DFT results

[r²SCAN] MgAu2Al (P4/mmm): volume-normalized absorption cross section of a small nanosphere in water (400–700 nm) = 8.0 μm²/μm³, volume-normalized absorption cross section of a small nanosphere in water (700–1350 nm) = 2.2 μm²/μm³
[r²SCAN] Pt₈PdCa₃ (R3̄m, no. 166): volume-normalized absorption cross section of a small nanosphere in water (400–700 nm) = 18 μm²/μm³, volume-normalized absorption cross section of a small nanosphere in water (700–1350 nm) = 3.9 μm²/μm³
[r²SCAN] RuMnTaSi (F4̄3m, no. 216): volume-normalized absorption cross section of a small nanosphere in water (400–700 nm) = 4.6 μm²/μm³, volume-normalized absorption cross section of a small nanosphere in water (700–1350 nm) = 0.54 μm²/μm³
[r²SCAN] SrPd2Ag10 (Fmmm): volume-normalized absorption cross section of a small nanosphere in water (400–700 nm) = 33 μm²/μm³, volume-normalized absorption cross section of a small nanosphere in water (700–1350 nm) = 3.3 μm²/μm³
[r²SCAN] Hf3TaSb (C2/m): volume-normalized absorption cross section of a small nanosphere in water (400–700 nm) = 12 μm²/μm³, volume-normalized absorption cross section of a small nanosphere in water (700–1350 nm) = 3.8 μm²/μm³
[r²SCAN] In₃TaZr₁₂ (P4/mmm, no. 123): volume-normalized absorption cross section of a small nanosphere in water (400–700 nm) = 15 μm²/μm³, volume-normalized absorption cross section of a small nanosphere in water (700–1350 nm) = 4.3 μm²/μm³
[r²SCAN] TaPdB (Cmcm): volume-normalized absorption cross section of a small nanosphere in water (400–700 nm) = 12 μm²/μm³, volume-normalized absorption cross section of a small nanosphere in water (700–1350 nm) = 4.4 μm²/μm³
[r²SCAN] NiSc₂Ge (P2₁/m, no. 11): volume-normalized absorption cross section of a small nanosphere in water (400–700 nm) = 18 μm²/μm³, volume-normalized absorption cross section of a small nanosphere in water (700–1350 nm) = 4.8 μm²/μm³
[r2SCAN+rVV10] LaAuSe (P4/nmm): volume-normalized absorption cross section of a small nanosphere in water (400–700 nm) = 14 μm²/μm³, volume-normalized absorption cross section of a small nanosphere in water (700–1350 nm) = 7.5 μm²/μm³
[r²SCAN] Sn₂Au₄CuSr (R3̄m, no. 166): volume-normalized absorption cross section of a small nanosphere in water (400–700 nm) = 18 μm²/μm³, volume-normalized absorption cross section of a small nanosphere in water (700–1350 nm) = 2.8 μm²/μm³
[r²SCAN] Sr2CaPdPt6B2 (R-3m): volume-normalized absorption cross section of a small nanosphere in water (400–700 nm) = 20 μm²/μm³, volume-normalized absorption cross section of a small nanosphere in water (700–1350 nm) = 4.0 μm²/μm³
[r²SCAN] Y₈AsP₄S₃ (R3̄m, no. 166): volume-normalized absorption cross section of a small nanosphere in water (400–700 nm) = 8.5 μm²/μm³, volume-normalized absorption cross section of a small nanosphere in water (700–1350 nm) = 24 μm²/μm³
[r²SCAN] InRh₂Ba₂ (Immm, no. 71): volume-normalized absorption cross section of a small nanosphere in water (400–700 nm) = 16 μm²/μm³, volume-normalized absorption cross section of a small nanosphere in water (700–1350 nm) = 6.0 μm²/μm³
[r²SCAN] Sc2BiP (R-3m): volume-normalized absorption cross section of a small nanosphere in water (400–700 nm) = 11 μm²/μm³, volume-normalized absorption cross section of a small nanosphere in water (700–1350 nm) = 6.8 μm²/μm³
[r2SCAN+rVV10] In₂Sr₂BaSb₄ (C2/m, no. 12): volume-normalized absorption cross section of a small nanosphere in water (400–700 nm) = 11 μm²/μm³, volume-normalized absorption cross section of a small nanosphere in water (700–1350 nm) = 2.9 μm²/μm³
[r²SCAN] InZn₃Sr₂ (Cm, no. 8): volume-normalized absorption cross section of a small nanosphere in water (400–700 nm) = 23 μm²/μm³, volume-normalized absorption cross section of a small nanosphere in water (700–1350 nm) = 5.1 μm²/μm³